DFT results

| Compound | Case | Method | Remark | Hf 4f7/2 BE shift from Hf with 4 bonded Cl neighbors in HfCl4 vapor [eV] | Hf 4f7/2 binding-energy shift excluding final-state relaxation, relative to Hf coordinated to 4 Cl in gaseous HfCl4 [eV] | Final-state effect on the Hf 4f7/2 core-electron binding energy shift from Hf bonded to 4 Cl in gaseous HfCl4 [eV] |
|---|---|---|---|---|---|---|
| (001)-oriented monoclinic HfO2 after surface hydroxylation (7.6 × 10¹⁴ OH/cm² in bridging sites) | Hf atom (in Cl2Hf; bonded to 2 Cl, and to 3 O of the surface) of the adsorbed product of the step O-H* + O-HfCl3* → (O)2HfCl2* + HCl (earlier: HfCl4 binds at O-H and loses Cl as HCl), coverage 0.95 per nm² | r2SCAN ΔSCF on r2SCAN+rVV10 geometries | not checked against measurements; the product may have lower forms; less sure for a transition metal in a compound | -2.63 | -1.58 | -1.05 |